Computed values

compound & space group & case & theory & remark & result \\
\hline
GaAl2B2N5 & Imm2 & (010) surface, 21.4 Å film & DFT-LDA & - & electron affinity 2.4 eV \\
Ge2S3Se & Cm & I_Se center, 1/6 substitution & MACE-MPA-0 (machine-learned potential) & doubtful: it includes the strain energy of another functional's geometry & substitution energy 0.6 eV \\